Simulation summary

## orthorhombic ordered In0.5Al0.5As0.75Sb0.25 in Pmm2
LDA results
volume: 26 Å³/atom

## tetragonal sodium lithium cadmium chloride (Na4Li2CdCl8) in I4/mmm
PBE results
mass per unit volume: 2.431 g cm⁻³
average distance from each atom to its closest neighbor: 2.721 Å
lattice constant a: 7.854 Å
unit cell dimension c: 11.11 Å
average distance from Na to its 6 nearest neighbors: 2.779 Å
average distance from Li to its 6 nearest neighbors: 2.779 Å

## monoclinic ordered GeS0.5Te0.5(010) surface in Cm, 8.1 Å film
LDA results
computed minimum direct energy gap: 1.075 eV

## rhombohedral AlB3SbAs3 in R3m
PBEsol results
AlB3Sb4–AlB3As4 mixing energy (P-43m endmembers as reference): 37.43 meV/atom

## covellite copper(II) sulfide in P6_3/mmc, phosphorus-on-sulfur substitution (P_S) (5-fold site), 1 in 18
vdW-DF2 results
density of states within about 0.4 eV of the Fermi energy: 0.337 states/eV per atom

## AuGa2 in Fm-3m, (111) surface, 14.3 Å film
PBE results
work function Φ: 4.2 eV

## rhombohedral ordered MgSn0.5Ge0.5O3 in R3, antimony-on-tin substitution (Sb_Sn), 1 in 4
LAK results
remark: doubtful: it includes the strain energy of another functional's geometry
ΔE_sub: 2.1 eV

## Hf4Se3S5 in Cm, sheet, 3 layers
LDA results
EA: 5.5 eV